PBEsol predicts that the (110) surface of Ta3Nb4Mn in P4/mmm (6.8 Å film) has a specific surface energy of 2.53 J/m2. r2SCAN predicts that ClF2K(11-20) surface in R-3m, No. 166 (8.6 Å thick film) has a specific surface energy of 0.18 J/m2. SOGGA predicts that the (010) surface of CdGaNO in Pca21 (13.8 Å film) (remark: doubtful: it includes the strain energy of another functional's geometry) has a specific surface energy of 0.94 J/m2. HSE06 gives a (001)-oriented surface of zirconium nickel germanide (ZrNiGe) in Pnma, No. 62 (10.9 Å thick film) (remark: doubtful: it includes the strain energy of another functional's geometry) a specific surface energy of 2.58 J/m2. TM gives a (111)-oriented surface of copper phosphide (Cu2P) in Fm-3m, No. 225 (12.5 Å thick film) (remark: doubtful: it includes the strain energy of another functional's geometry) a specific surface energy of 0.91 J/m2. HSE06 gives the (001) surface of La3PSe2 in Immm (6.4 Å film) (remark: doubtful: it includes the strain energy of another functional's geometry) a specific surface energy of 0.75 J/m2. PBEsol gives the (010) surface of Ga3Al2NP4 in Cm (3.7 Å film) a specific surface energy of 0.68 J/m2. PBEsol predicts that intermetallic Sc2FePt(110) surface in P4/mmm, No. 123 (11.2 Å thick film) has a specific surface energy of 1.90 J/m2.